First-principles data

CaPbLaF7 in Imm2, No. 44 by r²SCAN → net magnetization 0.00 μB/atom
Ti3C2 in Immm by PBEsol → net magnetization 0.00 μB/atom
Zr5Sn3Si in P6_3/mcm, No. 193 by r²SCAN → net magnetization 0.00 μB/atom
Zr3NiN in Cmcm, No. 63 by r²SCAN+rVV10 → net magnetization 0.00 μB/atom